Simulation summary

Crystal & Space group & System & Functional & Combined contribution of all carbon atoms to the net spin magnetisation [electrons] & Combined contribution of all fluorine atoms to the net spin magnetisation [electrons] & Combined contribution of all silicon atoms to the net spin magnetisation [electrons] & Combined contribution of all vanadium atoms to the net spin magnetisation [electrons] \\
\hline
4H-SiC & P63mc & vanadium (V, which isn't a vacancy) on Si's site next to interstitial F, 4H polytype, charge +1, spin 1/2, on the quasi-cubic site of Si, about C1 symmetry & PBEsol on HSE06 geometries & 0.09 & 0.02 & 0.09 & 0.80 \\